Computed values

[r2SCAN+U] InWO4 [Cmmm]: elastic shear modulus = 92 GPa, Young's modulus (Y) = 241 GPa
[r2SCAN+rVV10] Ti3Ru3AsP2 [Pnma]: elastic shear modulus = 100 GPa, Young's modulus (Y) = 261 GPa
[r2SCAN] Mg5HgS6 [C2/c]: elastic shear modulus = 45 GPa, Young's modulus (Y) = 113 GPa
[r2SCAN] BaPd2CdSn [P4/nmm]: elastic shear modulus = 19 GPa, Young's modulus (Y) = 52 GPa
[r2SCAN+rVV10] Rb2NaCaBiSe [P4/nmm]: elastic shear modulus = 10 GPa, Young's modulus (Y) = 25 GPa
[r2SCAN] K2BaO [P4/nmm]: elastic shear modulus = 5 GPa, Young's modulus (Y) = 13 GPa
[r2SCAN] MnCo4In11 [P2/m]: elastic shear modulus = 47 GPa, Young's modulus (Y) = 117 GPa
[r2SCAN] Zn4B6O12S [I-43m]: elastic shear modulus = 91 GPa, Young's modulus (Y) = 235 GPa
[r2SCAN] Sr2AuGe3 [P6/mmm]: elastic shear modulus = 38 GPa, Young's modulus (Y) = 93 GPa
[r2SCAN] Y3InN2 [P6_3/mmc]: elastic shear modulus = 70 GPa, Young's modulus (Y) = 173 GPa
[r2SCAN] Ti4Ge2N7 [R3m]: elastic shear modulus = 107 GPa, Young's modulus (Y) = 266 GPa
[r2SCAN] Sr2Pb [Pnma]: elastic shear modulus = 16 GPa, Young's modulus (Y) = 41 GPa
[r2SCAN] IrBi2 [P2_1/c]: elastic shear modulus = 56 GPa, Young's modulus (Y) = 141 GPa
[r2SCAN] InGaHf2N2Cl2 [P-3]: elastic shear modulus = 11 GPa, Young's modulus (Y) = 31 GPa
[r2SCAN] PdPtCd2 [P4/mmm]: elastic shear modulus = 51 GPa, Young's modulus (Y) = 138 GPa
[r2SCAN+rVV10] AsOCl [P2_12_12_1]: elastic shear modulus = 11 GPa, Young's modulus (Y) = 25 GPa
[r2SCAN+rVV10] InBi9Sb2 [P-3m1]: elastic shear modulus = 17 GPa, Young's modulus (Y) = 46 GPa
[r2SCAN+rVV10] InAs: elastic shear modulus = 29 GPa, Young's modulus (Y) = 74 GPa; vs experimental value: shear modulus = 28 GPa, Young's modulus = 76 GPa (polycrystal)
[r2SCAN] Ba8Sc3Sb5O24 [Pm-3m]: elastic shear modulus = 91 GPa, Young's modulus (Y) = 228 GPa
[r2SCAN] L12 CoPt3: elastic shear modulus = 96 GPa, Young's modulus (Y) = 255 GPa
[PBEsol] ZrSn2O6 [Cmmm]: elastic shear modulus = 90 GPa, Young's modulus (Y) = 234 GPa
[r2SCAN+U] NiV2O5 [Cmcm]: elastic shear modulus = 43 GPa, Young's modulus (Y) = 114 GPa
[r2SCAN] YWO3N [P4_1]: elastic shear modulus = 40 GPa, Young's modulus (Y) = 109 GPa
[r2SCAN+U] Co2Ga2TiO8 [C2/m]: elastic shear modulus = 94 GPa, Young's modulus (Y) = 240 GPa
[r2SCAN] Li2ZrS3 [C2/m]: elastic shear modulus = 34 GPa, Young's modulus (Y) = 83 GPa
[r2SCAN] MnCoZn2 [Immm]: elastic shear modulus = 59 GPa, Young's modulus (Y) = 152 GPa
[r2SCAN] PbSb4Te4 [P-3m1]: elastic shear modulus = 19.3 GPa, Young's modulus (Y) = 47.1 GPa
[r2SCAN] CsBaVO4 [Pnma]: elastic shear modulus = 15 GPa, Young's modulus (Y) = 42 GPa
[r2SCAN] Cs2HgCd3Te5 [P-1]: elastic shear modulus = 7 GPa, Young's modulus (Y) = 18 GPa
[r2SCAN+rVV10] Nd2BiO2 [I4/mmm]: elastic shear modulus = 35 GPa, Young's modulus (Y) = 91 GPa
[r2SCAN] YRh4B4 [P4_2/nmc]: elastic shear modulus = 103 GPa, Young's modulus (Y) = 270 GPa
[r2SCAN] GdAu3O6 [R-3]: elastic shear modulus = 31 GPa, Young's modulus (Y) = 80 GPa